formula & symmetry & case & measured & method & computed energy gap [eV] \\
\hline
Be$_{3}$O$_{4}$Zn & Amm2 & uniaxially strained by +2.25% along [010] & - & GGA-PBE & 3.48 \\
HfO2 & P42/nmc & -2% biaxial strain in the (110) plane & unstrained HfO2 (phase not stated): band gap 5.8 eV & GGA-PBE & 4.51 \\